Cl-covered Rh(111) at a coverage of 16.1 Cl atoms/nm², starting from the clean surface, reaction Cl(g) → Cl(surface), cell area 0.75 nm²; rev-vdW-DF2//r²SCAN+rVV10 (remark: r2SCAN+rVV10 missed its lab check; a rebuilt layer, which a real surface needn't reach; r2SCAN+rVV10's magnetism here may be an artefact); mean reaction energy (from zero up to this coverage): -2.61 eV
initially clean rutile GeO$_2$(110) with 8.4 adsorbed HF molecules per nm², reaction HF(g) → HF(surface, split or whole), cell area 1.07 nm²; r²SCAN+rVV10 (remark: not checked against measurements; sensitive to the slab's thickness); mean reaction energy (from zero up to this coverage): -1.36 eV; mean reaction energy (from 5.6 per nm² up to this coverage): -0.71 eV
rearranged, initially bare monoclinic ZrO$_2$(001) surface at an adsorbed HF coverage of 16.8 nm⁻², reaction HF(g) → HF(surface, split or whole), cell area 1.07 nm²; RPA@PBEsol//r²SCAN+rVV10 (remark: not checked against measurements; a rebuilt layer, which a real surface needn't reach); mean reaction energy (from zero up to this coverage): -1.29 eV
4H-SiC(000-1), with one H on each top C atom, after adsorbing 1.0 HF per nm², reaction HF(g) → HF(surface, split or whole), 0.98 nm² cell; r²SCAN+rVV10 (remark: this method missed its lab check on metals; a rebuilt layer, which a real surface needn't reach; on the hexagonally stacked one of this polytype's two terraces); mean reaction energy (from zero up to this coverage): -0.95 eV